Calculated properties

crystal	space group	functional	remark	E_form [eV/atom]
ordered AlP0.5As0.5	#9	PBE	doubtful: it includes the strain energy of another functional's geometry	-0.57